Simulation summary

Cl occupying Co sites at the coincidence-lattice interface of CoAl(110) against Si-terminated SiC(111) of the 3C polytype, area per solute 0.90 nm², supercell with 8:11 surface cells, rotation angle 12.4°, in-plane strains in SiC of 3.1% and -3.3%; DFT (PBEsol) (remark: not checked against measurements; an idealized interface, with no sites tried inside the SiC; the host has moments that may be an artifact; the interface was relaxed in a higher electronic state; the solute relaxes over 1 Å off that site); min E$_{seg}$ vs. substitutional solute in bulk CoAl (E$_{seg}$ < 0: segregation favored): -2.95 eV